First-principles data

RPBE run on Li2Sm2Zn15 in R-3m, (0001) surface (remark: relaxed again to a volume 8% larger than its try's) finished: hydrogen adsorption energy calculated with the RPBE functional = -0.10 eV
RPBE run on ScTl₃ in Pm3̄m, (111) face (remark: relaxed again to a volume 9% larger than its try's) finished: hydrogen adsorption energy calculated with the RPBE functional = -0.15 eV, RPBE Ead(OH) = -1.36 eV, H adsorption energy minus OH adsorption energy (RPBE) = 1.21 eV